Calculated properties

r2SCAN run on CoAgCu6 [P4/mmm], Fe_Co, 1 in 4 finished: near-Fermi-level density of states (DOS, window half-width ≈ 0.4 eV) = 0.412 states/eV per atom, spin polarisation in the vicinity of the Fermi level = -33.72 %, M_tot per cell = 7.679 μ_B, largest local spin magnetic moment μ_spin = 2.919 μ_B